DFT results

[HSE06] monticellite (CaMgSiO4) (Pnma): strongest infrared line in HSE06 = 880 cm⁻¹, strength of the strongest infrared line in HSE06 = 705 km/mol per formula unit, strength per volume of all the infrared lines in HSE06 = 49.59 km/mol per Å³, share of the strongest infrared line in the strength of all, in HSE06 = 17 %, highest vibration at Γ, without the longitudinal shift, in HSE06 = 971 cm⁻¹